{"compound": "MnP-type iron arsenide(0 0 1) slab", "system": "5.9 Å slab", "method": "MACE-MPA-0 (machine-learned potential)", "remark": "not the ground state", "surface energy σ [J m⁻²]": 1.38}
{"compound": "Ca3Ni7SiGe", "space_group": "R3m", "method": "DFT-PBEsol", "average volume per atom [Å³ per atom]": 14.5}
{"compound": "Ti5Au2Al(1 0 0) slab", "space_group": "I4/mmm", "system": "8.0 Å slab", "method": "hybrid DFT (HSE06)", "electronic DOS in a window of about ±0.2 eV centered on the Fermi energy [states/eV per atom]": 0.550}
{"compound": "Al5P4As", "space_group": "Cm", "method": "DFT-PBEsol", "computed band-gap energy [eV]": 1.36}
{"compound": "K2FeC4O4", "space_group": "Fddd", "system": "Re_Fe, 1 out of 4", "method": "DFT (r2SCAN)", "total spin moment ms of the cell [Bohr magnetons]": 1, "largest atomic spin magnetic moment [Bohr magnetons]": 0.042}
{"compound": "Ta6Nb5(0 0 1) slab", "space_group": "C2/m", "system": "18.5 Å slab", "method": "hybrid DFT (HSE06)", "remark": "doubtful: it includes the strain energy of another functional's geometry", "surface energy σ [J m⁻²]": 2.84}
{"compound": "Ba3AgSb2O9", "space_group": "P-3m1", "system": "Ag_Sb⁰, 45-atom host supercell, chemical potentials taken from the elemental phases", "method": "PET-MAD-S 1.6 (machine-learned potential)", "defect formation enthalpy ΔHf [eV]": 5.28}
{"compound": "UPd2Ge2", "space_group": "I4/mmm", "system": "(100) surface, 4.1 Å film", "method": "DFT-PBEsol", "remark": "not the ground state", "surface energy σ [J m⁻²]": 1.50}
{"compound": "Mg3RhZn8", "space_group": "Cm", "system": "neutral Zn vacancy (site 3 of 4), 36-atom cell, from the pure elements", "method": "hybrid DFT (HSE06)", "remark": "doubtful: it includes the strain energy of another functional's geometry", "defect formation enthalpy ΔHf [eV]": 0.10}
{"compound": "InGa3Al2N6", "space_group": "C2", "method": "r2SCAN+D3(BJ)", "computed Eg^dir [eV]": 2.330}
{"compound": "YMoN3", "space_group": "Pmc21", "method": "GW (G0W0 from PBEsol)", "computed Eg^dir [eV]": 2.517}
{"compound": "TlTaF6(0 0 1) slab", "space_group": "Fm-3m", "system": "9.4 Å slab", "method": "DFT-PBEsol", "computed Eg^dir [eV]": 5.475}
{"compound": "Fe2Pd5(0 0 1) slab", "space_group": "C2/c", "system": "3.5 Å slab", "method": "PBEsol+DMFT", "maximum dynamically screened moment of a d shell in the paramagnetic state [Bohr magnetons]": 3.045, "max. d-shell μ_inst [Bohr magnetons]": 3.131}
{"compound": "Sr2MgS2I2", "space_group": "I4/mmm", "method": "DFT (r2SCAN)", "average volume per atom [Å³ per atom]": 29.6}
{"compound": "SrIr2In2", "space_group": "P4/nmm", "method": "DFT-PBEsol", "electronic DOS in a window of about ±0.2 eV centered on the Fermi energy [states/eV per atom]": 0.413}
{"compound": "Co2WSi2(1 0 0) slab", "space_group": "I4/mmm", "system": "7.0 Å slab", "method": "DFT (r2SCAN)", "avg. NN distance rNN [angstrom]": 2.279, "z_max − z_min of the slab's atomic positions [angstrom]": 5.669, "minimum interatomic distance [angstrom]": 2.151}
{"compound": "La2YGaN", "space_group": "P4/mmm", "system": "neutral N vacancy, 30-atom cell, from the pure elements", "method": "DFT-PBEsol", "defect formation enthalpy ΔHf [eV]": 4.05}
{"compound": "Ca2Al3Ga5", "space_group": "C222", "method": "PET-MAD-S 1.6 (machine-learned potential)", "polycrystalline shear modulus in the Voigt-Reuss-Hill approximation [GPa]": 19.39, "Hill Young's modulus EH [GPa]": 52.42, "highest zone-center phonon frequency of the computed cell [cm^-1]": 303.8, "mixing enthalpy with respect to I4/mmm CaAl4 and I4/mmm CaGa4 [meV per atom]": -63.05, "VRH Poisson's ratio": 0.352, "longitudinal sound speed in the polycrystalline material [km/s]": 4.443}
{"compound": "LiFePO4", "space_group": "Cmcm", "system": "neutral P-on-Li antisite, 28-atom cell, from the pure elements", "method": "r2SCAN+rVV10", "remark": "doubtful: it includes the strain energy of another functional's geometry", "defect formation enthalpy ΔHf [eV]": 7.44}
{"compound": "SnGe6Si", "space_group": "Amm2", "system": "Si_Ge⁰ (site 2 of 4), 32-atom host supercell, chemical potentials taken from the elemental phases", "method": "vdW-DF2", "remark": "doubtful: it includes the strain energy of another functional's geometry", "defect formation enthalpy ΔHf [eV]": -0.09}
{"compound": "B1 hafnium nitride", "system": "Gd_Hf, 1 out of 16", "method": "PBEsol+SOC", "electronic DOS in a window of about ±0.4 eV centered on the Fermi energy [states/eV per atom]": 0.293, "total spin moment ms of the cell [Bohr magnetons]": 6.643, "largest atomic spin magnetic moment [Bohr magnetons]": 6.625, "largest magnitude of the atomic orbital moment μL [Bohr magnetons]": 0.040}
{"compound": "Sr3Ta2O7", "space_group": "I4/mmm", "system": "Nb_Ta, 1 out of 4", "method": "PBEsol+DMFT", "maximum dynamically screened moment of a d shell in the paramagnetic state [Bohr magnetons]": 0.533, "max. d-shell μ_inst [Bohr magnetons]": 1.642}
{"compound": "Hf3AlN", "space_group": "Cmcm", "system": "Ca_Hf (14-fold site), with 16.7% calcium", "method": "LAK", "electronic DOS in a window of about ±0.4 eV centered on the Fermi energy [states/eV per atom]": 0.471}
{"compound": "SrRhAs", "space_group": "P213", "method": "optB88-vdW", "electronic DOS in a window of about ±0.4 eV centered on the Fermi energy [states/eV per atom]": 0.336}
{"compound": "MnSnSe4", "system": "ultrathin sheet", "method": "DFT-PBEsol", "cell length a [angstrom]": 3.573, "b-axis length [angstrom]": 6.456, "thickness d from the bottommost to the topmost atom [angstrom]": 3.054}
{"compound": "Cu2GeO3", "space_group": "Cc", "method": "HISS", "computed widest DOS gap near the Fermi level EF [eV]": 2.640, "computed energy gap between occupied and unoccupied states [eV]": 2.640}
{"compound": "MgScZr2(1 1 0) slab", "space_group": "Pmm2", "system": "5.1 Å slab", "method": "TM", "electron work function [eV]": 3.71}
{"compound": "FrCdI3", "space_group": "C2/m", "system": "(001) surface, 18.2 Å film", "method": "HSE03", "remark": "doubtful: it includes the strain energy of another functional's geometry", "surface energy σ [J m⁻²]": 0.04}
{"compound": "Mn2CrGeN(1 0 0) slab", "space_group": "I4/mcm", "system": "5.2 Å slab", "method": "DFT (r2SCAN)", "magnetic moment [μB per atom]": 1.57}
{"compound": "La3Co3Sb", "space_group": "P63/m", "method": "DFT-PBEsol", "average volume per atom [Å³ per atom]": 23.0}
{"compound": "ScTiIr", "space_group": "Pnma", "method": "DFT-PBEsol", "average volume per atom [Å³ per atom]": 17.7}
{"compound": "In2Al3P4Sb", "space_group": "Cm", "method": "DFT-PBEsol", "min. optical phonon freq. at Γ (imag. as negative) [cm^-1]": 54.06}